First-principles data

compound	space group	system	theory	remark	result
TiTa2C2	C2/c	B substituting for C, 1 in 12	PBEsol	-	ΔE_sub 0.83 eV
tetragonal TaRuAu	I4mm	-	HSE06	-	theoretical bandgap 0.35 eV
monoclinic Ca5Ag	C2/m	Vac(Ag)^{0}, 36-atom supercell	HSE06	-	average DOS within approximately ±0.4 eV of the Fermi level 0.849 states/eV per atom
(100)-oriented tetragonal barium aluminum sulfide surface	P4/nbm	film thickness 7.7 Å	r2SCAN	-	E_surf 0.27 J/m^2
orthorhombic Cu2HgSiS4	Pmn21	-	r2SCAN	-	enthalpy of formation -0.50 eV per atom
cubic ScAuCuGa	F-43m	Pd(Cu), site fraction 1/8	HSE06	-	ΔE_sub -1.02 eV
monoclinic Bi2Sb2STe5	Cm	two-dimensional crystal, 1-layer-thick film	SCAN	-	electron band mass 0.11 m_e
ZrTiCu	I4mm	-	PET-OMat-S (machine-learned potential)	-	enthalpy of formation -0.12 eV per atom
tetragonal Ti3Ru	P4/mmm	-	HSE06	-	average DOS within approximately ±0.2 eV of the Fermi level 0.832 states/eV per atom; Fermi-surface average of vF 3.586 10⁵ m/s
orthorhombic Ti2Ru	Fmmm	-	PBEsol	-	volume per atom 14.8 Å^3/atom
rhombohedral Sr3ScCrO6	R-3c	N(O), site fraction 1/24	r2SCAN	not the ground state	net μ_spin per cell 11 Bohr magnetons; maximum spin magnetic moment on a single atom 2.496 Bohr magnetons
monoclinic MgTi5N6	C2/m	-	r2SCAN	-	separation of the closest pair of atoms 2.100 Å
(100)-oriented monoclinic K2CdCl4 surface	C2/m	film thickness 11.5 Å	MACE-MPA-0 (machine-learned potential)	-	E_surf 0.19 J/m^2
(110)-oriented orthorhombic zinc metavanadate surface	Amm2	film thickness 3.7 Å	HISS	-	IP 9.43 eV
triclinic Sc2BiSbTe6	P1	Ti(Sc) (site 2 of 2), site fraction 1/6	r2SCAN+D3(BJ)	-	lattice parameter a 4.206 Å; b lattice parameter 7.291 Å; length of lattice vector c 10.49 Å; doped-site bond distance d_avg, averaged over the 6 nearest neighbours 2.877 Å; change in cell volume per atom -0.821 %
rhombohedral Ga3Al2N2As3	R3m	-	PBEsol	-	lattice parameter a 3.654 Å; length of lattice vector c 45.75 Å; crystal density 4.857 g cm⁻³; average nearest-neighbor distance ⟨dNN⟩ 2.170 Å; separation of the closest pair of atoms 1.940 Å